First-principles data

r²SCAN run on La4NP2Bi (space group Cmcm), neutral vacant lanthanum site (next to 2 N), 32-atom supercell, referenced to the pure elements finished: defect formation energy = 6.21 eV
r²SCAN run on In3GaAl3P7 (space group Imm2) finished: lattice constant a = 3.992 Å, lattice constant b = 3.995 Å, lattice constant c = 39.68 Å
HSE run on V3W5 (space group P4/mmm), (110) face, 4.4-Å-thick slab (remark: doubtful: it includes the strain energy of another functional's geometry) finished: surface energy = 3.51 J/m²
TASK run on BaLaZrTiN5 (space group I4/mmm) finished: calculated band gap = 0.00 eV
PET-OMat-S (machine-learned potential) run on LaAu7Zn5 (space group C2), indium substituting for gold (next to 9 Au, 1 La and 4 Zn), on 1 of 14 sublattice sites (remark: doubtful) finished: substitution energy = -0.02 eV
PET-OMat-S (machine-learned potential) run on ZrMnGe (space group I4/mmm) finished: bulk modulus = 125 GPa
LDA run on Rb2AgCl7 (space group C2/m), (010) face, 10.3-Å-thick slab finished: ionization potential = 6.77 eV
rMS-RPBEl run on Mg2HfO4 (space group Fd-3m), neutral Hf vacancy, 28-atom cell, from the pure elements finished: defect formation energy = 13.47 eV
MACE-MPA-0 (machine-learned potential) run on CoCu8 (space group I4/mmm) finished: lowest optical phonon at the zone centre (negative if imaginary) = 134.3 cm⁻¹
LDA run on Li2ReBr6 (space group P-31m), two-dimensional crystal, 2-layer-thick film (remark: not the ground state) finished: net moment = 0.33 μB per atom
GGA-PBEsol run on IrAl3 (space group P4_2/mnm) finished: energy of formation = -0.54 eV per atom
r2SCAN+D3(BJ) run on Y2ScN3 (space group Cmc2_1), neutral interstitial hydrogen, periodic cell with 36 atoms finished: calculated widest gap near the Fermi level = 1.061 eV, calculated gap between filled and empty levels = 0.000 eV
r2SCAN-L run on La8GeP3Te4 (space group R-3m), sulfur substituting for tellurium (site 1 of 2), on 1 of 8 sublattice sites (remark: doubtful: it includes the strain energy of another functional's geometry) finished: substitution energy = -0.82 eV
r²SCAN run on CdMg2ZnS4 (space group C2) finished: volume = 22.4 Å³ per atom
r²SCAN run on La2Pd3AuSb4 (space group C222) finished: lattice constant a = 6.679 Å, lattice constant b = 20.14 Å, lattice constant c = 10.46 Å
GGA-PBEsol run on Sc4Ir2Rh (space group R-3m), (10-11) face, 7.6-Å-thick slab finished: surface energy = 1.81 J/m²